Calculated properties

Q: What does CCSD(T) with measured sublimation enthalpies and rev-vdW-DF2's formation energy of the solid give for the reaction Ni(CH2CHCH2)Cp(g) + 3/2 Si2H6(g) → NiSi2(s) + CpH(g) + SiH3CH2CHCH2(g) + 5/2 H2(g)?
A: The reaction enthalpy at 298 K is -2.18 eV.

Q: What does PW6B95-D3(BJ)//ωB97X-D3(BJ) give for the gas-phase ligand exchange MoCp2Cl2 + AlCl3 → MoCpCl3 + AlCpCl2 (remark: not checked against measurements; spin-contaminated)?
A: The transition-state enthalpy at 298 K (relative to the separated reactants, singlet path, step 1 of 2) is 58.7 kJ/mol.